Simulation summary

crystal, space group, case, theory, remark, result
SrAl2Ge2(01-11) surface, "P-3m1, trigonal", -, r²SCAN, -, electron work function 3.38 eV
Cs3ErAs2, "Ibam, orthorhombic", elements: metals, r²SCAN, another defect is cheaper, minimum anti-site pair energy 3.49 eV
ordered Sn0.5Ge0.5Te, "R3m, rhombohedral", -, r2SCAN+rVV10, -, formation energy from the elements -0.15 eV/atom
Pt2Be2Zn, P4/mbm, -, revTPSS, -, atomic volume 11.8 Å³/atom